First-principles data

| crystal | space group | system | theory | result |
|---|---|---|---|---|
| Cr₃Se₈ | R3̄ | v_Cr×, 33-atom simulation cell | DFT-PBEsol | density of states within about 0.4 eV of the Fermi level 0.320 states/eV per atom; spin polarisation near the Fermi level 5.42 %; net spin moment of the cell 23.15 μB; largest spin moment on one atom 2.862 μB |
| GeSi₃C₃Sn | Pm | Sb_Sn, 1-in-4 replacement | optPBE-vdW | density of states within about 0.4 eV of the Fermi level 0.095 states/eV per atom |
| NiB | Cmcm | - | WC | density of states within about 0.4 eV of the Fermi level 0.316 states/eV per atom |
| V₃B₂ | P4/mbm | F_B, 1-in-12 replacement | r²SCAN+SOC | density of states within about 0.4 eV of the Fermi level 0.386 states/eV per atom |
| MgPd₆Ag₅ | C2/m | v_Pd× (next to 6 Ag, 2 Mg and 4 Pd), 36-atom simulation cell | EV93 | density of states within about 0.4 eV of the Fermi level 0.438 states/eV per atom |
| BaCo₂Ge₂ | I4/mmm | - | r²SCAN+rVV10 | density of states within about 0.4 eV of the Fermi level 0.450 states/eV per atom |
| Sr8AsP5 | I-4 | Ca substituting for Sr (site 1 of 2), 6.25% Ca | rev-vdW-DF2 | density of states within about 0.4 eV of the Fermi level 0.871 states/eV per atom |
| InAu₃Sb | Pmmn | - | MS-B86bl | density of states within about 0.4 eV of the Fermi level 0.382 states/eV per atom |
| Ru₇CuAl₆ | P4/mmm | Cd_Al (site 1 of 3), 16.7% Cd doping | DFT-PBEsol | density of states within about 0.4 eV of the Fermi level 0.963 states/eV per atom |
| hcp Cu | - | - | SCAN | density of states within about 0.4 eV of the Fermi level 0.336 states/eV per atom |
| TaNbMo₂S₈ | Pmm2 | Bi_Nb, 1-in-4 replacement | DFT (LDA) | density of states within about 0.4 eV of the Fermi level 0.246 states/eV per atom |
| V3FeN | Cmcm | - | AM05 | density of states within about 0.4 eV of the Fermi level 0.957 states/eV per atom |